* one S atom on free-standing monolayer h-BN with a single B vacancy whose 3 rim atoms are replaced by O: rev-vdW-DF2 on r²SCAN+rVV10 geometries (remark: r2SCAN+rVV10 missed the one such barrier measured; bonds of the sheet break open; partly strain, at r2SCAN+rVV10's lattice constant) energy at the translocation transition state referenced to the gas-phase atom 1.34 eV, penetration TS energy referenced to an adatom on the defect-free sheet 2.31 eV
* one Se atom on free-standing graphene with a four-atom hole (one C and its three neighbours): r²SCAN+rVV10 (remark: r2SCAN+rVV10 missed the one such barrier measured; bonds of the sheet break open) energy at the translocation transition state referenced to the gas-phase atom -3.34 eV
* one Hf atom on suspended single-layer 1H-NbS2 with two vertically aligned S vacancies, one per face: r²SCAN+rVV10 on rev-vdW-DF2 geometries (remark: this method missed its lab check; noisy, as this method makes the sheet falsely magnetic) energy of the transition state for crossing the sheet, with the free atom as zero -5.63 eV, energy of the penetration transition state referenced to the adatom on the pristine sheet 1.90 eV
* single Ca atom on freestanding pristine monolayer 1T-ZrS2: RPBE on r²SCAN+rVV10 geometries (remark: the same calculation in r2SCAN+rVV10 missed its lab check; may not be converged) energy of the transition state for crossing the sheet, with the free atom as zero 0.85 eV
* one F atom on free-standing graphene with a divacancy whose 4 rim atoms are replaced by O: RPBE-D3(0) on r²SCAN+rVV10 geometries (remark: r2SCAN+rVV10 missed the one such barrier measured; partly strain, at r2SCAN+rVV10's lattice constant) energy at the translocation transition state referenced to the gas-phase atom 1.37 eV, transition-state energy for passing through the sheet, relative to ½ F2 2.35 eV, penetration TS energy referenced to an adatom on the defect-free sheet 2.91 eV
* single Re atom on suspended single-layer 1T-PtS2 with one V_S in the top face: rev-vdW-DF2 on r²SCAN+rVV10 geometries (remark: the same calculation in r2SCAN+rVV10 missed its lab check; the saddle is unconfirmed) energy of the transition state for crossing the sheet, with the free atom as zero -1.11 eV
* one S atom on free-standing graphene with a trivacancy: r²SCAN+rVV10 (remark: r2SCAN+rVV10 missed the one such barrier measured; bonds of the sheet break open; the top is a crossing of two spin states, not a saddle) energy at the translocation transition state referenced to the gas-phase atom -5.61 eV, penetration TS energy referenced to an adatom on the defect-free sheet -5.04 eV
* h-BN monolayer, free-standing, with a 21.8° tilt grain boundary of 5- and 7-membered rings with like-atom N-N bonds, and one Re atom: rev-vdW-DF2 on r²SCAN+rVV10 geometries (remark: the same calculation in r2SCAN+rVV10 missed its lab check; the saddle is unconfirmed) energy of the transition state for crossing the sheet, with the free atom as zero 0.59 eV, energy of the penetration transition state referenced to the adatom on the pristine sheet 0.77 eV
* one Ga atom on free-standing monolayer InSe with one Se vacancy in the upper face: r²SCAN+rVV10 (remark: this method missed its lab check) energy of the transition state for crossing the sheet, with the free atom as zero -0.32 eV, ΔETS for passing through the sheet (ref. bulk Ga) 2.71 eV, energy of the penetration transition state referenced to the adatom on the pristine sheet 0.71 eV
* O (one atom) on suspended Stone-Wales-defective graphene: RPBE-D3(0) on r²SCAN+rVV10 geometries (remark: r2SCAN+rVV10 missed the one such barrier measured; bonds of the sheet break open; partly strain, at r2SCAN+rVV10's lattice constant) energy at the translocation transition state referenced to the gas-phase atom -0.89 eV, transition-state energy for passing through the sheet, relative to ½ O2 2.00 eV, penetration TS energy referenced to an adatom on the defect-free sheet 0.93 eV